| crystal | space group | case | theory | remark | E_vac − E_VBM [eV] |
|---|---|---|---|---|---|
| CdCl2-type NiI2 | R-3m | sheet, 1 layer | PBEsol | not the ground state | 5.14 |